Computed values

| Crystal | Symmetry | System | Method | Remark | Result |
|---|---|---|---|---|---|
| TaPd2 | Immm | -0.75% biaxial strain in the (100) plane | HSE06 | - | calculated band gap 0.00 eV |
| PdMn<sub>7</sub> | Fm-3m | -3% biaxial strain in the (001) plane | SevenNet-l3i5 (machine-learned potential) | - | volume 11.0 Å³ per atom |
| Sc<sub>2</sub>LaBiO<sub>6</sub> | Cc | - | r²SCAN | - | transverse speed of sound in a polycrystal 3.207 km/s; elastic Debye temperature 444.3 K |
| Cs6B2SO5 | Pm | - | PBEsol | - | highest zone-centre vibration of the computed cell 1303 cm⁻¹; energy of mixing from Cs3BO3 and Cs3BS3 in the P63/m structure 3.260 meV/atom |
| Mg6NPAs2 | Fm-3m | - | DD-r2SCANH | - | calculated smallest direct gap 1.772 eV |
| Fe<sub>2</sub>Co | I4/mmm | at 8 GPa | PBEsol+SOC | - | density of states within about 0.2 eV of the Fermi level 0.562 states/eV per atom; largest spin moment on one atom 2.583 μB; largest orbital moment on one atom, in size 0.066 μB |
| yttrium oxyiodide | Pmmn | - | rVV10 | - | energy of formation -2.95 eV per atom |
| VAl | Cm | - | AM05 | - | density of states within about 0.2 eV of the Fermi level 0.762 states/eV per atom |
| MgCdZnS<sub>3</sub> | P3m1 | - | PBEsol | - | elastic Debye temperature 281.4 K |
| YAgO<sub>2</sub> | P6<sub>3</sub>/mmc | at 12 GPa | PBEsol | - | static permittivity 9.9 |
| SrLa<sub>2</sub>HfO<sub>6</sub> | R-3 | - | LDA | doubtful: it includes the strain energy of another functional's geometry | energy of formation -3.69 eV per atom |
| copper(II) hexafluorotitanate | Fm-3m | - | r²SCAN | - | energy of formation -2.94 eV per atom |